compound	space group	case	method	remark	result
YMo2N5	Pbam	-	r2SCAN	-	E_form -0.70 eV/atom
monoclinic MoGa2Si	C2/c, No. 15	-	r2SCAN	-	average volume per atom 17.5 Å³/atom
tetragonal Cr2TiO6	P42/mnm, No. 136	-	r2SCAN+U	-	incompressibility 237 GPa
Ra2Ba4Au3Sb3	P-3m1	-	DD-r2SCANH with spin-orbit coupling	-	DD-r²SCANH direct–fundamental gap difference Eg,dir − Eg 0.16 eV
tetragonal Zn6Mn2As2Te5	P42/nmc, No. 137	-	HSE06	-	theoretical E_gap 1.66 eV
Fe3Ge	I4/mmm	(112) surface	r2SCAN	-	E_surf 1.63 J m⁻²
tetragonal Cr4Nb5O18	P42nm, No. 102	-	r2SCAN+U	-	calculated density 5.38 g/cc; electronic DOS g(EF) 0.049 per eV per atom
ScVGe	I4/mmm	double counting: fixed, bands: pbesol, kelvin: 600	PBEsol+DMFT at 600 K with a fixed double counting, paramagnetic	-	DMFT bandgap Eg in the PM phase 0.0 eV; DMFT mass renormalization 1.35; linear specific-heat coefficient γ (DMFT, per f.u.) 14.1 mJ/(mol K²); maximum single-axis long-lived local moment of the paramagnetic phase from DMFT 0.65 μ_B; maximum DMFT instantaneous local moment √⟨m_z²⟩ 2.02 μ_B
orthorhombic KNaAg2(NO3)2F2	Imm2, No. 44	-	G₀W₀@r2SCAN	-	smallest direct quasiparticle gap from G0W0 on top of r2SCAN 5.42 eV; difference between the direct and fundamental band gaps (G0W0 from r2SCAN) 0.53 eV
NaFe2Al2H12	C2	-	a learned potential, on a structure that the potential relaxed and DFT didn't	-	volume after relaxation with a machine-learning interatomic potential instead of DFT 9.22 Å³/atom; MLIP formation energy (MLIP-relaxed structure, no DFT relaxation) -0.039 eV/atom; energy relative to competing phases from a machine-learning potential, on a geometry optimized with the potential but not with DFT 90 meV atom⁻¹
tetragonal Ru2IrO6	P42/mnm, No. 136	-	r2SCAN	-	highest magnetic moment on any atom 0.59 μ_B; magnetic polarization J 0.00 T; modulus of the electron spin polarization P(EF) 0.00 %; energy advantage of parallel spin alignment over the best alternative arrangement -14 meV per magnetic atom
RuV2O5	C2/c	-	HSE06	-	highest magnetic moment on any atom 1.44 μ_B; magnetic polarization J 0.28 T; energy advantage of parallel spin alignment over the best alternative arrangement -19 meV per magnetic atom
Co4Al3Ge	Im-3m	double counting: fixed, kelvin: 600	r2SCAN+DMFT at 600 K with a fixed double counting	-	magnetic-ion share of the DMFT DOS at the gap edge where that share is smaller (0 if gapless or if a wide band sets the gap) 0.00 %
monoclinic GeIr2O7	P21/c, No. 14	-	r2SCAN+rVV10	-	highest magnetic moment on any atom 0.71 μ_B; magnetic polarization J 0.00 T; modulus of the electron spin polarization P(EF) 0.00 %; energy advantage of parallel spin alignment over the best alternative arrangement -111 meV per magnetic atom
monoclinic V3PdSb3	C2/m, No. 12	-	r2SCAN+rVV10	-	highest magnetic moment on any atom 2.02 μ_B; magnetic polarization J 0.09 T; modulus of the electron spin polarization P(EF) 24 %
monoclinic LaHfNbO5	P21, No. 4	-	r2SCAN+rVV10	-	total magnetic moment per atom 0.00 μB per atom
monoclinic Ba2Sr2MnFeTa2O12	C2/m, No. 12	-	HSE06	-	theoretical E_gap 2.96 eV
tetragonal zinc metal	I4/mmm, No. 139	-	r2SCAN	-	E_form 0.03 eV/atom
orthorhombic LaV3SiBi	Pmmn, No. 59	-	r2SCAN	the magnetic order is undecided	total magnetic moment per atom 0.00 μB per atom
tetragonal MnInAlSe4	I-4, No. 82	-	r2SCAN+rVV10	-	E_form -0.87 eV/atom
triclinic Sr2Ca2MnTiGe2O12	P1, No. 1	-	HSE06	-	theoretical E_gap 2.81 eV
triclinic RhNb2O7	P1, No. 1	-	r2SCAN+rVV10	-	calculated density 4.94 g/cc; energy above the convex hull of competing phases 130 meV atom⁻¹; energy of cohesion 6.15 eV/atom
Zr2Nb2Mn3	P6/mmm	-	r2SCAN	-	theoretical E_gap 0.00 eV
monoclinic W2Al4Si	C2/m, No. 12	(31-1) surface	r2SCAN	-	E_surf 1.94 J m⁻²
triclinic BaGe2O4	P-1, No. 2	-	r2SCAN	-	calculated density 4.42 g/cc; energy above the convex hull of competing phases 54 meV atom⁻¹; energy of cohesion 5.16 eV/atom
monoclinic HgBeSe2	C2/c, No. 15	-	r2SCAN+rVV10	-	theoretical Eg^dir 1.41 eV
trigonal CuSbTeSe	P3m1, No. 156	-	r2SCAN+rVV10	-	E_form -0.13 eV/atom
Zr3MoN6	C2/m	-	r2SCAN	-	theoretical E_gap 0.00 eV
monoclinic LuZrO3F	Pc, No. 7	-	r2SCAN	-	average volume per atom 12.0 Å³/atom
triclinic lithium iron(III) diphosphate	P-1, No. 2	-	r2SCAN	-	elastic shear modulus 42 GPa; modulus of elasticity in tension 105 GPa
triclinic Y2Cr3S12	P-1, No. 2	-	HSE06	-	theoretical E_gap 0.85 eV
orthorhombic Ca3Y2Sb4	Pnma, No. 62	-	r2SCAN	-	E_form -1.28 eV/atom